Computed values

| compound | system | theory | remark | result |
|---|---|---|---|---|
| Fe + Bi system (two neutral atoms in free space) | pair energy minus the sum of the isolated-atom energies, lowest state found | scalar-relativistic r2SCAN | not checked against measurements; lacks spin-orbit coupling, which matters here | interaction energy (1.6 Å apart) 14.12 eV; interaction energy (1.8 Å apart) 4.654 eV; interaction energy (2 Å apart) 0.549 eV; interaction energy (2.2 Å apart) -1.145 eV; interaction energy (2.4 Å apart) -1.623 eV |
| fluorinated silicate glass (SiOF) containing 7 at.% F (Si36F8O68 cell) | one NO molecule, at the minimum-energy site of one simulation cell, centre 3 Å from the closest atom of the guest-free glass, closest contact N···O = 3.03 Å | rev-vdW-DF2 on r2SCAN+rVV10 geometries | not checked against measurements; the glass is a bond-switching model; the search can miss sites where the gas takes an electron or reacts | solution energy (from the free gas, negative if bound) -0.29 eV |
| near-interfacial V_O in an amorphous HfO2/InGaZnO4 bilayer, both layers amorphous | distance to interface 2 = 0.9 Å, in a-InGaZnO4, nearest neighbors 2 × Ga, 1 × Hf | HSE06 | one site in one model | net spin moment (charge state 0) 0.00 μB; shortest distance across the vacancy, Ga-Ga (charge state 0) 2.88 Å |
| C + N system (two neutral atoms in free space) | b = 0 trajectory on the lowest electronic state found, as a function of relative translational energy | scalar-relativistic PBE0 | not checked against measurements | distance of closest approach (at 1 eV) 0.878 Å; distance of closest approach (at 3 eV) 0.856 Å; distance of closest approach (at 10 eV) 0.798 Å; distance of closest approach (at 30 eV) 0.700 Å; distance of closest approach (at 100 eV) 0.541 Å; distance of closest approach (at 300 eV) 0.3575 Å |
| the gas-phase ion-pair formation e⁻ + IrFCl2 → IrFCl⁺ + Cl⁻ + e⁻ | - | PBE0-D3(BJ)//ωB97X-D3(BJ) | not checked against measurements | thermochemical threshold energy at 0 K 9.12 eV |
| polar orthorhombic (Pca21) ZrO2 with Dy on 6.25% of the cation sites and compensating vacancies on 1.56% of the O sites | zero pressure, single Zr30Dy2O63 SQS realization, uniform (no nucleation or domain walls) switching through the tetragonal phase | PBEsol | not checked against measurements | switching barrier 30.8 meV per formula unit; energy of the reversed state relative to the start, with the dopants left in place 14.2 meV per formula unit; spontaneous polarization (half the charge switched along c) 48.8 μC/cm² |
| gaseous Te(SH)2 | name: bis(sulfanyl)tellurium | CCSD(T)//ωB97X-D3(BJ) | not checked against measurements | vertical ionization energy 8.79 eV; adiabatic ionization energy 8.32 eV; adiabatic electron affinity 1.40 eV; anion vertical detachment energy 2.51 eV |
| aqueous equilibrium [HfCl(OH)(H2O)6]²⁺ + Cl⁻ + H⁺ ⇌ [HfCl2(H2O)5]²⁺ + 2 H2O | - | ωB97M-V/SMD//B3LYP-D4 with no outer waters and a literature proton hydration energy | not checked against measurements, and ωB97M-V/SMD's mean absolute error on binding constants is 8.1 log units | log10 of the equilibrium constant at 25 °C -0.1; standard Gibbs energy of reaction at 25 °C 0.8 kJ/mol |
| antiparallel bilayer SnSe2 sliding from AbC AcB to AbC BaC stacking | biaxial strain of +4%, stacking sequence read from the bottom up, capital letters denote anions | r2SCAN+rVV10 | not checked against measurements | energy of a shear domain wall (Frenkel-Kontorova model) 0.756 eV/nm; energy of a tensile domain wall (Frenkel-Kontorova model) 1.197 eV/nm; width of a tensile domain wall (Frenkel-Kontorova model) 4.46 nm |
| AlClI2(a) → AlClI(a) + I(a) on the Al-terminated (110) face of Al3Ti | - | harmonic transition-state theory on optB88-vdW//rev-vdW-DF2 | the same calculation in rev-vdW-DF2 missed its lab check on barriers | log10 of the forward rate constant in s⁻¹ (200 °C) 11.8; log10 of the forward rate constant in s⁻¹ (300 °C) 11.9; log10 of the forward rate constant in s⁻¹ (400 °C) 12.0; log10 of the backward rate constant in s⁻¹ (300 °C, per site at unit coverages) 11.8; log10 of the reaction probability per collision from the gas (300 °C) 0.0 |
| HF adsorption on fluorinated bixbyite Y2O3(111), bridging F coverage 3.1 nm⁻² | molecular adsorbate, areal density 0.52 nm⁻² | r2SCAN+rVV10 | at best metastable, as a reacted form is lower in r2SCAN+rVV10 | deformation energy of the surface 0.25 eV; deformation energy of the adsorbate 0.26 eV; interaction energy of the deformed adsorbate and surface -1.64 eV; nonlocal dispersion term of the adsorption energy -0.08 eV; zero-point energy change on adsorption 0.07 eV; highest harmonic wavenumber of the adsorbate 2247 cm-1 |
| bare Ru(0001) | ordered monolayer of the thiol C2H6S (R-SH → RS* + ½ H2, R = ethyl), 4.54 molecules per nm², 2 per cell | rev-vdW-DF2 | - | mean number of bonds to the surface 3 per molecule; mean bond length from the molecule's S to the surface's Ru 2.32 Å |